crystal  symmetry  system  theory  theoretical smallest direct gap [eV]
Si₂CGe (110) surface  Pmn2₁, no. 31  film thickness 12.7 Å  GGA-PBE  0.228